crystal  symmetry  functional  remark  ΔEf [eV per atom]
intermetallic TiRu2NiAl2  Cmmm  PBEsol  -  -0.73
RbNaLiSb (rubidium sodium lithium antimonide)  R3m  HSE06  -  -0.52
BaCdPt2Ga  I-4m2  OFR2  -  -0.65
Al3Sb2As  Cm  HSE06  doubtful: it includes the strain energy of another functional's geometry  -0.37
intermetallic CoNiCuGa2  P3m1  r²SCAN  -  -0.09
SrCa2SnO (strontium calcium tin oxide)  P4/mmm  PBEsol  -  -1.64
intermetallic MgHfBi  P4/nmm  HSE06  -  -0.32
ZrV2C2 (zirconium vanadium carbide)  R-3m  RPA@r2SCAN  -  -0.57
Ta5MoSi2  P-4m2  PET-MAD-S 1.6 (machine-learned potential)  -  -0.33
intermetallic Pd5Ag2Cu  I4/mmm  SevenNet-0 (machine-learned potential)  -  -0.03
intermetallic Hf2ZrTa3Cu2  I4mm  r²SCAN  -  0.12
Ga3Al2Bi2Sb3 (gallium aluminum bismuth antimonide)  C2  r2SCAN+D4  -  -0.12
H2Hg2O3  P-3m1  rVV10  -  -0.57
intermetallic Zr2Au2GaAl  P-6m2  r²SCAN  -  -0.65
Au2HgSiS3Se  Cm  HSE06  -  -0.27
CsInSe2 (cesium indium selenide)  C2/c  optB88-vdW  -  -0.95